r²SCAN gives GaAl5P5As [P3m1] ((0001) plane strained biaxially by -2.4%) a mean electron effective mass of 0.32 m_e.

rev-vdW-DF2 gives ordered Zr0.75Hf0.25O2 [Pmm2] ([100]–[010] shear strain: +3%) a mean electron effective mass of 0.80 m_e.

LDA predicts that ordered In0.25Al0.75P0.75Sb0.25 [Pmm2] (uniaxial ε_[001] = +2%, ε_⊥ = 0) (remark: doubtful) has a mean electron effective mass of 0.17 m_e.

r2SCAN+D3(BJ) gives C14H18Br2N2Pd [P-1] (pressure: 4 GPa) (remark: doubtful) a mean electron effective mass of 3.45 m_e.

PBEsol predicts that Ag2InAsS4 [I-4] has a mean electron effective mass of 0.46 m_e.

rev-vdW-DF2 predicts that AlGaPbBr6 [R3] (uniaxial ε_[11-20] = +1%, ε_⊥ = 0) has a mean electron effective mass of 0.46 m_e.

r2SCAN+rVV10 predicts that C26H10F4S4 [P2_1/c] (pressure: 2 GPa) has a mean electron effective mass of 3.80 m_e.

r2SCAN+D3(BJ) predicts that C3H3BrN2O3 [P2_1/m] has a mean electron effective mass of 4.57 m_e.

LDA gives Ca2Al2O5 [Immm] a mean electron effective mass of 0.50 m_e.

PBEsol gives Pb3Ti2SnO9 [Cm] (uniaxial ε_[001] = -4.5%, ε_⊥ = 0) a mean electron effective mass of 1.34 m_e.

HSE06 gives spinel CdAl2O4 [Fd-3m] (at 4 GPa) a mean electron effective mass of 0.34 m_e.

LDA predicts that C8H26Al2N4 [P-1] has a mean electron effective mass of 0.98 m_e.